## wurtzite GaN (space group P6<sub>3</sub>mc), (Li<sub>Ga</sub>–Fe<sub>Ga</sub>) defect complex, charge -2, spin 5/2, about Cs symmetry, nucleus: Ga with 4 N at 1.88 to 1.99 Å, 3.14 Å from the atom with the most spin, mean of 2 alike
r2SCAN on HSE06 geometries results
C<sub>Q</sub>(⁶⁹Ga): -17.9 MHz
net unpaired spin inside the atomic Voronoi polyhedron: 0.019 electrons